Calculated properties

Within rev-vdW-DF2, the band of the antisymmetric Si-O stretch of O bonded to Mg and two Si (mixed with the bend of OH bonded to Si; 2 modes per cell) at the reacting site before the step Mg-O-H* + HfCl4 → Mg-O-HfCl3* + HCl (earlier: MgCp2 binds at O-H and loses Cp as CpH, then H2O replaces the grafted group's Cp with OH, releasing CpH) on α-cristobalite SiO2(101) with 4.9 single silanols per nm² (1.6 nm² cell) (remark: other bonds also changed, which the equation doesn't show) is found to have a ⟨d⟩ of the stretching bonds of 1.672 angstrom. Within HSE, the S-vacancy pair (S_{C}–V_{Si}) in 4H-SiC (hk pair with h on the Si sublattice and k on the C sublattice, net magnetic moment 1 μB when the charge is +1 and 2 μB when it is 0) (remark: the spin is unsure; may be a broken-symmetry spin state; such energies were too low in their lab check) is found to have an Eem^vert (e⁻ capture, initial q = +1) of 1.52 eV, a Franck-Condon photoionization energy for electron release from charge 0 of 2.18 eV, a vertical optical emission energy, defect to valence band, charge 0 before capture of 0.96 eV and a vertical optical ionization energy, hole to the valence band, initial charge state +1 of 1.62 eV. The Sc-vacancy pair (Sc_{Ga}–V_{Ga}) in wurtzite GaN [No. 186] (charge -1, spin 1, about Cs symmetry, nucleus: Ga with 4 N at 1.88 to 1.97 Å, 3.85 Å from the atom with the most spin) was studied in HSE, where its ⁶⁹Ga quadrupolar coupling constant CQ equals -24.6 MHz, its electric field gradient asymmetry parameter equals 0.04, its spin-up minus spin-down electron count in the atom's Voronoi cell equals -0.002 electrons, its integrated s spin density inside the atomic PAW sphere equals -0.001 electrons and its p contribution to the site's PAW-sphere spin magnetisation equals -0.001 electrons. Within HISS, the W interstitial in monoclinic HfO2 (total spin moment of 0 μB in the +4 charge state and 1 μB in the +3 charge state) (remark: the spin is unsure; a lower electronic state was found; an unsure charge correction; such values missed their lab check) is found to have a lattice relaxation energy in charge state +4, starting from the relaxed structure of charge state +3 of 1.05 eV, a Huang–Rhys factor in charge state +4, starting from the geometry of charge state +3 of 25, an effective phonon energy at charge +4, +4/+3 configuration coordinate of 35 meV, a lattice relaxation energy in charge state +3, starting from the relaxed structure of charge state +4 of 1.03 eV, a Huang–Rhys factor in charge state +3, starting from the geometry of charge state +4 of 26 and an effective phonon energy at charge +3, +4/+3 configuration coordinate of 34 meV. A gain peak (mostly the antisymmetric deformation of CH3 bonded to N) in the infrared difference spectrum (after less before, reacting groups only, field normal to the surface, 20 cm-1 line width) of the step N-H* + Hf(NMe2)4 → N-Hf(NMe2)3* + HNMe2 on a-Si3N4 surface model with NH2 and NH terminations (areal densities of 4.3 and 4.3 nm⁻², respectively) (simulation cell of 1.2 nm²) was studied in r2SCAN+rVV10 (remark: not checked against measurements; one small patch, and a learned potential made the glass; the product may have lower forms), where its increase in infrared intensity per cell (equivalent single line of the same height) equals 7.5 km/mol. A Cl atom (bonded to W; Cl-W 2.27 Å) of intact adsorbed WOCl4 on clean α-Al2O3(0001) surface (areal coverage of 0.73 per square nanometer) was studied in PBEsol ΔSCF on r2SCAN+rVV10 geometries (remark: not checked against measurements; partly dissociated, with a bond stretched by over 18%; at best metastable, as a reacted form is lower; a bond of the surface opens; less sure, as electrons probably drifted into a level that the hole pulls down), where its chemical shift ΔEb of the chlorine 2p3/2 binding energy relative to chlorine bonded to tungsten in WOCl4 vapour equals -1.27 eV. Within HSE, a regular C-C bond with added F near the interface of SiO2 on the polar faces of 4H-SiC (model 4) (1.1 Å into the 4H-SiC from interface 1, the Si face, (0001), of 4H-SiC against SiO2) (remark: one site in one model; the passivant doesn't stay bonded at the defect; the defect moves or rebonds away from this site) is found to have a d(F–H), shortest bond of the F atom, q = 0 of 0.934 angstrom and a Q(F) from IAO analysis, charge state 0 of -0.50 e. Within PBEsol ΔSCF on r2SCAN+rVV10 geometries, a Cl atom (in Cl3Si; bonded to Si; one of 3 alike) of reacted SiCl4 (split into Cl3Si (on Si) and Cl (on Si)) on Si(111)-2×2 with adatoms plus rest atoms, clean (areal coverage of 0.65 per square nanometer) (remark: not checked against measurements; the real surface's full reconstruction is left out; other products may be lower) is found to have a chemical shift ΔEb of the chlorine 2p3/2 binding energy relative to chlorine bonded to silicon in SiCl4 vapour of -2.13 eV. a shorted Ir(110)/t-HfO2(100) (P42/nmc)/Ir(110) capacitor (8 cation planes, film clamped to the polar phase's lattice, pseudocubic indices, fourfold axis in-plane along the polar phase's long axis, fcc Ir strained to the film, abrupt single-domain model) was studied in r2SCAN+rVV10 (remark: not checked against measurements), where its polarisation perpendicular to the film for its central atomic structure at E = 0, relative to Fm-3m fluorite equals 0.7 μC/cm², its D-field in the middle of the film equals 0.6 μC/cm² and its out-of-plane strain εzz in the middle of the film (vs. bulk at the same in-plane lattice constants) equals 0.3 %. Within harmonic transition-state theory on RPBE//rev-vdW-DF2, the reaction H2O2* → 2 OH* on Rh(111) precovered with 9.9 CO per nm² (1.01 nm² cell) (remark: the reactant is unbound in this method, so this means little) is found to have a log10 kf(200 °C) in s⁻¹ of 9.4, a log10 kf(300 °C) in s⁻¹ of 9.9 and a log10 kf(400 °C) in s⁻¹ of 10.2. Within r2SCAN with half a core hole, an O atom (neighbours Zn at 1.95 Å (which has 4 O), Zn at 2.02 Å (5 O), Zn at 2.11 Å (5 O), In at 2.19 Å (5 O)) in amorphous In-Ga-Zn oxide (In:Ga:Zn = 2:1:3) (defect-free, quenched sample 2, 1 eV broadening, energy scale calibrated to ZnO's measured peak) (remark: not checked against measurements; a learned potential made the glass) is found to have a X-ray absorption cross-section σ at O K-edge peak 1 of 3 of 1.32 Mb, an O K-edge XANES peak height (absolute cross section, 2nd of 3 peaks) of 0.68 Mb and an absolute height of the 3rd of 3 oxygen K-edge absorption peaks of 0.52 Mb. Pt(CH2CHCH2)2 + CH3SH → Pt(CH2CHCH2)(CH3S) + CH3CHCH2 (gas-phase protonolysis) was studied in ωB97X-D3(BJ), where its ΔrS(298 K, 1 bar) equals 36.5 J/(mol K) and its vibrational zero-point term in ΔrH equals 4.3 kJ/mol.